Simulation summary

According to GGA-PBEsol, GaInS3 (R-3) has a ΘD (elastic) of 304.9 K.
At the GGA-PBEsol level, MgZnSi2O6 (C2/c) shows an electron effective mass of 0.45 m_0.
At the revPBE level, Sn3Ge3P5N3 (P-6) shows a density of electronic states g(E) within roughly 0.4 eV on either side of the Fermi level of 0.234 states/eV per atom.
At the WC level, Zn4SnGeSi2N8 (P1) shows a mean atomic volume of 11.4 Å3/atom.